crystal & system & method & remark & segregation energy from the fifth atomic layer to an adatom-bearing site in the top atomic layer (negative if favorable) [eV] & ΔE(5 → 1, threefold site) for segregation between atomic layers (negative if favourable) [eV] & segregation energy E$_{seg}$ in the third atomic layer relative to the fifth (negative if favourable) [eV] \\
\hline
clean GaN(000-1)-2×2 with Ga adatoms & neutral P atom on N's site, 1.05 nm² cell & rev-vdW-DF2//r2SCAN+rVV10 & r2SCAN+rVV10 missed its lab check & -1.64 & -1.54 & -1.28 \\